{"formula": "Li4IrCu", "sg": "I422", "xc": "DFT-LDA", "calculated E_gap [eV]": 0.00}
{"formula": "tetragonal Rh2LaB2O", "sg": "I4/mmm", "case": "shear strain of +4.5% between the [110] and [001] directions", "xc": "PET-MAD-S 1.6 (machine-learned potential)", "remark": "without LO-TO splitting", "highest optical phonon frequency at Γ [1/cm]": 665}
{"formula": "YZnSn2", "sg": "P4/nmm", "case": "+0.5% biaxial strain in the (001) plane", "xc": "DFT (PBEsol)", "lowest ω_opt(Γ) (< 0 if imaginary) [1/cm]": 55.88}
{"formula": "monoclinic KCP", "sg": "Cc", "xc": "PET-OMat-S (machine-learned potential)", "remark": "doubtful: it relaxed to a cell whose proportions differ from the given one's by over 8%", "V/N [Å³/atom]": 32.7}